Crystal, Space group, Theory, Result
LaMnNiGe2, I-4m2, r²SCAN, absolute value of the nuclear quadrupole coupling constant of manganese 1.41 MHz; highest zero-field quadrupole resonance frequency of the Mn nuclei 0.423 MHz; EFG tensor eigenvalue Vzz for Ni 0.50 ×10²¹ V/m²; asymmetry parameter of the electric field gradient at Ni 0.00; absolute value of the nuclear quadrupole coupling constant of nickel 1.96 MHz; highest zero-field quadrupole resonance frequency of the Ni nuclei 0.982 MHz
Pt2CeBaAs2, P-3m1, r²SCAN, absolute value of the nuclear quadrupole coupling constant of arsenic 108 MHz; highest zero-field quadrupole resonance frequency of the As nuclei 54.1 MHz
TcNa3KO5, C2/m, r²SCAN, absolute value of the nuclear quadrupole coupling constant of technetium 70.0 MHz; highest zero-field quadrupole resonance frequency of the Tc nuclei 10.9 MHz
WSc2BiO8, Cmmm, r²SCAN, absolute value of the nuclear quadrupole coupling constant of scandium 16.2 MHz; highest zero-field quadrupole resonance frequency of the Sc nuclei 3.42 MHz; EFG tensor eigenvalue Vzz for W 8.59 ×10²¹ V/m²; asymmetry parameter of the electric field gradient at W 0.18
La2MgTiO6 (lanthanum magnesium titanate), P21/c, r²SCAN, absolute value of the nuclear quadrupole coupling constant of magnesium 0.609 MHz; highest zero-field quadrupole resonance frequency of the Mg nuclei 0.165 MHz; EFG tensor eigenvalue Vzz for Ti -0.64 ×10²¹ V/m²; asymmetry parameter of the electric field gradient at Ti 0.62; absolute value of the nuclear quadrupole coupling constant of titanium 3.82 MHz; highest zero-field quadrupole resonance frequency of the Ti nuclei 0.785 MHz
Al2MoO10Se2, Pnma, r²SCAN, absolute value of the nuclear quadrupole coupling constant of molybdenum 5.21 MHz; highest zero-field quadrupole resonance frequency of the Mo nuclei 1.45 MHz
KZn(HPO4)(H2PO4)·H2O, P-1, r²SCAN, absolute value of the nuclear quadrupole coupling constant of zinc 7.58 MHz; highest zero-field quadrupole resonance frequency of the Zn nuclei 2.05 MHz
In2PdBaSi, I4mm, r²SCAN, absolute value of the nuclear quadrupole coupling constant of palladium 68.6 MHz; highest zero-field quadrupole resonance frequency of the Pd nuclei 20.6 MHz; EFG tensor eigenvalue Vzz for In 8.95 ×10²¹ V/m²; asymmetry parameter of the electric field gradient at In 0.54; absolute value of the nuclear quadrupole coupling constant of indium 167 MHz; highest zero-field quadrupole resonance frequency of the In nuclei 27.2 MHz
CdSnGeO5, C2/c, r²SCAN, absolute value of the nuclear quadrupole coupling constant of germanium 13.6 MHz; highest zero-field quadrupole resonance frequency of the Ge nuclei 2.11 MHz
ZnBiRbSe3, P21/m, r2SCAN+rVV10, absolute value of the nuclear quadrupole coupling constant of bismuth 86.7 MHz; highest zero-field quadrupole resonance frequency of the Bi nuclei 14.3 MHz; EFG tensor eigenvalue Vzz for Zn -2.00 ×10²¹ V/m²; asymmetry parameter of the electric field gradient at Zn 0.53; absolute value of the nuclear quadrupole coupling constant of zinc 5.89 MHz; highest zero-field quadrupole resonance frequency of the Zn nuclei 1.69 MHz
BaMgVF7, P21/c, r2SCAN+U, absolute value of the nuclear quadrupole coupling constant of magnesium 5.08 MHz; highest zero-field quadrupole resonance frequency of the Mg nuclei 1.37 MHz; EFG tensor eigenvalue Vzz for V -9.70 ×10²¹ V/m²; asymmetry parameter of the electric field gradient at V 0.25; absolute value of the nuclear quadrupole coupling constant of vanadium 12.2 MHz; highest zero-field quadrupole resonance frequency of the V nuclei 2.60 MHz
TaInOBr2Cl2, C2, r2SCAN+rVV10, absolute value of the nuclear quadrupole coupling constant of tantalum 4532 MHz; highest zero-field quadrupole resonance frequency of the Ta nuclei 963 MHz; EFG tensor eigenvalue Vzz for O -1.00 ×10²¹ V/m²; asymmetry parameter of the electric field gradient at O 0.98; absolute value of the nuclear quadrupole coupling constant of oxygen 0.619 MHz; highest zero-field quadrupole resonance frequency of the O nuclei 0.164 MHz